Computed values

calcium hafnium titanium oxide CaHfTi₂O₇ (space group No. 2), substitutional fluorine impurity at the oxygen site (FO), Wyckoff 2i, x = 0.04, y = 0.88, z = 0.42, growth conditions giving the defect its lowest formation energy; r2SCAN with HSE06 band edges (remark: further charges may be stable); ΔE_f(q = +1) with the Fermi energy at the VBM -3.68 eV
mercury cadmium zinc telluride Hg₂Cd₂ZnTe₅ (space group No. 119), (001) slab, top layer a half layer of Hg, then Te and Cd, from the bulk band edges; r2SCAN+rVV10; ionization potential 5.03 eV
potassium sulfide K₂S₃ (space group No. 36), (010) slab, top layer S, then 2 S, from the bulk band edges; HSE06; ionization potential 5.30 eV
LaAlO3, Ni migration by the interstitial mechanism, rhombohedral, charge +1, unpaired electrons: 1; HSE06 (remark: this method missed its lab check); 3D migration barrier 1.99 eV